Calculated properties

## half-Heusler LiZnAs [F-43m], -1% uniaxial strain along [110]
DFT-LDA results
calculated smallest direct gap: 0.518 eV
measured: unstrained LiZnAs (F-43m): band gap 1.5 eV (direct)

## AuC<sub>2</sub>N<sub>3</sub> [Cmcm], biaxial ε<sub>∥</sub> = -2.4%, (001) plane
GW (G0W0 from PBE) results
calculated smallest direct gap: 3.834 eV

## stannite Cu<sub>2</sub>HgSnSe<sub>4</sub> [I-42m], uniaxial strain ε = +1% along [110]
hybrid DFT (HSE06) results
calculated smallest direct gap: 0.293 eV
measured: unstrained Cu2HgSnSe4 (tetragonal, I-42m): band gap 0.17 eV

## KNa<sub>3</sub>TiS<sub>4</sub> [P-43m]
DD-r2SCANH results
calculated smallest direct gap: 5.579 eV